crystal & case & functional & remark & quadrupole coupling C_Q of ¹⁷O [MHz] \\
\hline
a-InGaZnO$_{4}$ model prepared by cooling at 270 K/ps & O atom (bonded to 2 Ga and 1 Zn; 3.42 Å from the defect) at interstitial H (charge +1; as a hydroxyl; nearest metals Ga at 2.3 Å, Zn at 2.5 Å, Zn at 2.7 Å, In at 2.8 Å and In at 3.5 Å) & LAK on r2SCAN geometries & such values missed their lab check; a learned potential made the glass; includes a lasting rearrangement of the glass & 5.29 \\